Calculated properties

Within DFT (r2SCAN), ordered Mg₀.₅Cd₀.₅Se (space group R3m, rhombohedral) is found to have a lattice constant a of 4.275 Å and a lattice constant c of 20.89 Å.
B substituting for C (site 1 of 3) in Ti4NbAl2C3 (space group R3m) (1 in 12) was studied in DFT (PBEsol), where its substitution energy equals 0.84 eV.
a (110)-oriented chalcopyrite BCuS₂ surface (3.5 Å thick layer) was studied in DFT (PBE) (remark: doubtful: it includes the strain energy of another functional's geometry), where its surface energy equals 0.10 J/m².
The (100) surface of ScTaO4 (space group I-4m2) (3.9 Å film) was studied in DFT (r2SCAN), where its ionization potential equals 7.64 eV.
Within DFT (PBE), the (110) surface of zinc-blende InP (space group F-43m) (6.3 Å film) is found to have a surface energy of 0.64 J/m². Experiment gives it a surface energy of 0.86 J/m² (single crystal, (110) face, indentation bend fracture).
a (100)-oriented intermetallic AgCuIn₄ surface (space group I422, tetragonal) (13.5 Å thick layer) was studied in DFT (r2SCAN), where its mean distance to the nearest neighbour equals 2.751 Å, its distance between the film's outermost nuclei equals 12.41 Å and its shortest distance between two atoms equals 2.693 Å.
a (100)-oriented rutile vanadium dioxide surface (space group P4₂/mnm, tetragonal) (4.5 Å thick layer) was studied in DFT (LDA), where its density of states within about 0.2 eV of the Fermi level equals 0.406 states/eV per atom, its spin polarisation near the Fermi level equals 85.20 % and its largest spin moment on one atom equals 0.982 μB.
Within DFT (PBE), the (11-20) surface of Co2PtNi2 (space group R3m) (7.7 Å film) (remark: doubtful: it includes the strain energy of another functional's geometry) is found to have a surface energy of 2.37 J/m².